Calculated properties

Mg<sub>2</sub>Sc<sub>6</sub>O (space group Fm-3m, no. 225) was studied in r2SCAN, where its total EPC strength λ equals 0.467 and its electron mean free path at 300 K equals 3.054 nm. Within r2SCAN, TiZrMoIr (space group F-43m, no. 216) is found to have a total EPC strength λ of 0.732 and an electron mean free path at 300 K of 5.431 nm. Within r2SCAN, W6GeSi (space group Pm-3) is found to have a total EPC strength λ of 0.503 and an electron mean free path at 300 K of 6.474 nm. Within r2SCAN, TiMoNi (space group Fmmm, no. 69) is found to have a total EPC strength λ of 0.584 and an electron mean free path at 300 K of 2.401 nm. Within PBEsol, ZrRh (space group Pnma) (on the lattice of ZrAl) is found to have a total EPC strength λ of 0.507 and an electron mean free path at 300 K of 3.864 nm. HfCuSn (space group F-43m, no. 216) was studied in r2SCAN, where its total EPC strength λ equals 0.403 and its electron mean free path at 300 K equals 5.429 nm. Zr<sub>2</sub>Nb (space group Cmcm, no. 63) was studied in PBEsol (remark: doubtful), where its total EPC strength λ equals 1.734 and its electron mean free path at 300 K equals 1.114 nm. LaCaAuAg (space group F-43m, no. 216) was studied in r2SCAN, where its total EPC strength λ equals 0.471 and its electron mean free path at 300 K equals 5.317 nm.